Task: estimate the r²SCAN result for LiAg2SbSe4 in I-4.
Answer: a 6.041 angstrom and cell parameter along the c axis 11.69 angstrom

Task: estimate the r²SCAN result for Cl1 Cu1 I1 O2 Sr2 in I4mm.
Answer: a 3.984 angstrom, cell parameter along the c axis 18.34 angstrom, theoretical density 4.941 g/cm^3, mean nearest-neighbour (NN) spacing 2.483 angstrom and minimum nearest-neighbour distance 1.992 angstrom

Q: What does PBEsol give for YRhBi2 in C2/m?
A: The a is 6.380 angstrom, the lattice parameter b is 6.380 angstrom, the cell parameter along the c axis is 9.950 angstrom, the theoretical density is 10.55 g/cm^3, the mean nearest-neighbour (NN) spacing is 2.945 angstrom and the β angle of the conventional unit cell is 108.6 degrees.

Q: What does HSE06 give for Ta substituting for Zr in ZrF4 in I41/amd (1 in 8)?
A: The a is 6.517 angstrom, the cell parameter along the c axis is 5.752 angstrom, the average bond length at the dopant site (8 nearest neighbors) is 2.085 angstrom and the volume change per atom is -0.693 %.

Task: estimate the r²SCAN result for Re substituting for Mg in Mg2C3 in Pnnm (4.17% Re).
Answer: a 5.256 angstrom, lattice parameter b 6.427 angstrom, cell parameter along the c axis 3.692 angstrom, average bond length at the dopant site (5 nearest neighbors) 2.100 angstrom and volume change per atom -0.446 %

Q: What does r²SCAN give for Hg_Ga in Ga2 Pd9 Ta1 in P4/mmm (on 1 of 8 sublattice sites)?
A: The a is 3.916 angstrom, the cell parameter along the c axis is 11.74 angstrom, the average bond length at the dopant site (12 nearest neighbors) is 2.841 angstrom and the volume change per atom is 0.931 %.

Q: What does r²SCAN give for Hf3 Ni1 Pd1 Si3 in Amm2?
A: The a is 12.93 angstrom, the lattice parameter b is 3.851 angstrom and the cell parameter along the c axis is 10.12 angstrom.

Q: What does r²SCAN give for Ag_Pd in La1 Pd1 in Pnma (on 1 of 16 sublattice sites)?
A: The a is 7.490 angstrom, the lattice parameter b is 4.744 angstrom, the cell parameter along the c axis is 5.792 angstrom, the average bond length at the dopant site (9 nearest neighbors) is 3.149 angstrom and the volume change per atom is 0.752 %.

Q: What does r2SCAN+D3(BJ) give for Sb3 Sc1 Se3 Te3 in Cm?
A: The a is 7.112 angstrom, the lattice parameter b is 4.107 angstrom and the cell parameter along the c axis is 20.09 angstrom.

Q: What does PBEsol give for a sheet of BiAsSe3?
A: The a is 3.920 angstrom and the vertical height h between the lowest and highest atoms is 6.720 angstrom.

Task: estimate the PBEsol result for Cu1 Pb1 Sc1 in P-62m.
Answer: a 6.800 angstrom, cell parameter along the c axis 4.364 angstrom, theoretical density 8.998 g/cm^3, mean nearest-neighbour (NN) spacing 2.770 angstrom and mean bond length at the Cu site for 12-fold coordination 3.009 angstrom

Task: estimate the r2SCAN+rVV10 result for Ru_Sn in 2H-tin disulfide (on 1 of 9 sublattice sites).
Answer: a 3.649 angstrom, cell parameter along the c axis 5.876 angstrom, average bond length at the dopant site (6 nearest neighbors) 2.400 angstrom and volume change per atom -2.151 %